Computed values

At the r²SCAN+rVV10 level, Co3In2O8 (cobalt indium oxide) [C2/m] (remark: doubtful: it includes the strain energy of another functional's geometry) shows a formation energy per atom of -1.54 eV/atom.

At the TM level, WReS4 [P-1] (remark: doubtful: it includes the strain energy of another functional's geometry) shows a formation energy per atom of -0.66 eV/atom.

According to HSE06, V5Ru6Si (vanadium ruthenium silicide) [Cmmm] (remark: doubtful: it includes the strain energy of another functional's geometry) has a formation energy per atom of -0.51 eV/atom.

According to PBEsol, SrPd2Ge2 [I4/mmm] has a formation energy per atom of -0.74 eV/atom.